DFT results

Task: estimate the DFT (LDA) result for Ni2As (nickel arsenide) in P4/nmm.
Answer: N(E) within ~0.2 eV of E_F 0.883 states/eV per atom

Task: estimate the vdW-DF result for the Rh-Pt-Al compound RhPtAl2 in Cmmm.
Answer: N(E) within ~0.2 eV of E_F 0.311 states/eV per atom and average Fermi velocity 7.454 10⁵ m/s